Computed values

r2SCAN+rVV10 gives Rb3BiNp2Te6 in No. 12 a Bi–Te nearest-neighbor distance of 3.17 Å, a Np–Te nearest-neighbor distance of 3.18 Å and a Rb–Te nearest-neighbor distance of 3.63 Å.
DFT (r2SCAN) predicts that Ni2RhPtGe2 in No. 99 has a ΔE_f of -0.4 eV/atom.
DFT (r2SCAN) predicts that Sr2Ag2NiO2Se2 in No. 139 has a m_e* of 0.47 m_0.
r2SCAN+U gives Na2CuCl4 in No. 12 a ΔE_f of -1.5 eV/atom.
DFT (r2SCAN) gives Ca3Rh8In in No. 160 an unscreened Drude plasma frequency ħω_p of 4.19 eV, a minimum unscreened ħω_p over polarizations of 3.99 eV, a lowest plasmon excitation energy of 10.03 eV, a LSPR quality factor −ε′/ε″ (λ = 633 nm) of 0.61, a solar-weighted absorptance of an optically thick sample of 30 % and a light transmittance τ_v of a 10 nm layer of 21 %.
r2SCAN+rVV10 gives K3VS4 in No. 62 a shear modulus G of 10.7 GPa, an elastic modulus of 27.7 GPa, a ν of 0.30, a calculated density of 2.29 g/cc, a modulus of hydrostatic compression of 22.8 GPa and an elastic anisotropy index Aᵁ of 0.15.
r2SCAN+rVV10 predicts that Ca5Ag2N2 in No. 12 has a cell volume per atom of 25 Å3/atom.
DFT (r2SCAN) predicts that NaSn5 in No. 113 has a calculated band gap with SOC of 0.00 eV.
DFT (r2SCAN) predicts that ScZnGaSn in No. 47 has a reflectance at 450 nm of 65 %, a reflectance at 550 nm of 68 %, a reflectance at 633 nm of 66 % and a reflectance at 650 nm of 66 %.
r2SCAN + spin-orbit coupling predicts that C18H36Cl4N8O6Pt in No. 2 has a valence-band spin splitting of 0.00 meV, a spin-splitting parameter α of the valence band of 0.00 eV Å, a spin splitting Δ_CB of 0.00 meV and a SOC-induced spin-splitting parameter α (conduction band) of 0.00 eV Å.
DFT (r2SCAN) gives La3Ni4Zn7 in No. 12 a mean net atomic charge of La from Bader analysis of 1.36 e, a mean net atomic charge of Ni from Bader analysis of -0.68 e and a mean net atomic charge of Zn from Bader analysis of -0.20 e.
DFT (r2SCAN) predicts that YMnZn11 in No. 12 has a resistivity–mean free path product along the worst axis of 29.9 ×10⁻¹⁶ Ω m².